sX-LDA run on monoclinic AsP5 (space group Cm) finished: computed direct gap Eg,dir = 0.546 eV, reciprocal of the direction-averaged inverse hole effective mass = 0.393 m₀
DFT-PBEsol run on LaZnPO (space group P4/nmm), (100) surface, 8.0 Å film finished: computed direct gap Eg,dir = 1.242 eV; vs experiment: bulk LaZnPO (P4/nmm): band gap 1.5 eV (approximate)
hybrid DFT (HSE06) run on SrPtWO6 (space group P312), (11-20) surface, 10.5 Å film (remark: doubtful: a missing or small moment may come from starting with too little spin, or none) finished: computed direct gap Eg,dir = 1.696 eV
hybrid DFT (HSE06) run on Ag4SiO4 (space group P42/n), (001) surface, 4.6 Å film finished: computed direct gap Eg,dir = 1.670 eV
hybrid DFT (HSE06) run on TlScGeCl6, (11-20) film, roughly 10 angstroms thick, using the ordered phase's crystallographic axes, outermost chlorine atoms replaced by iodine finished: computed direct gap Eg,dir = 4.053 eV
hybrid DFT (HSE06) run on Cs3Rb2I5, (100) film, about 8 Å thick ({211} on the underlying cubic axes) finished: computed direct gap Eg,dir = 3.586 eV
N12-SX run on rhombohedral Rb4SeTe (space group R-3m), (11-20) face, film thickness 8.7 Å finished: computed direct gap Eg,dir = 2.192 eV
hybrid DFT (HSE06) run on monoclinic ZnLiNaSe2 (space group C2/m) finished: computed direct gap Eg,dir = 2.765 eV